crystal	symmetry	case	functional	remark	²⁹Si isotropic hyperfine coupling constant [MHz]	anisotropic ²⁹Si hyperfine constant b (A∥ = a + 2b) [MHz]
3C-silicon carbide	F-43m	Fe atom occupying a Si lattice site, 3C polytype, charge 0, spin 2, about C3v symmetry, nucleus: Si with 4 C at 1.86 to 1.89 Å, 3.09 Å from the atom with the most spin, mean of 6 alike	r2SCAN on HSE06 geometries	may be spin-contaminated; the isotropic part lacks core polarization	-5.95	-0.79